Formula & Symmetry & System & Method & Result \\
\hline
PbGe2C & P3m1 & on the lattice of SnGe2C & r2SCAN+rVV10 & density of states N(E) averaged over approximately E_F ± 0.2 eV 0.278 states/eV per atom \\
AgAuZn4Zr2 & #38 & - & BLYP & density of states N(E) averaged over approximately E_F ± 0.2 eV 0.497 states/eV per atom \\
PtSe6Ti2 & #12 & at 1.5 GPa & r2SCAN+D3(BJ) & volume per atom 21.5 Å³ per atom \\
MoSiTa & #189 & - & PET-OMat-S (machine-learned potential) & bulk elastic modulus 217 GPa \\